[r2SCAN] interstitial H near the interface of Hf0.5Zr0.5O2/SiO2 on Si(001), 3.1 Å into the amorphous Hf0.5Zr0.5O2 from interface 2, the first interface of SiO2 with Hf0.5Zr0.5O2, bonded to 1 O at charge +1, bonded to 2 Hf + 1 Zr at charge -1 (remark: one site in one model; a metastable level in HSE06; the H stays a proton, with its electrons on the stack's own atoms; the same calculation in HSE06 missed its lab check): defect level (0/-1) above EV of silicon = 0.28 eV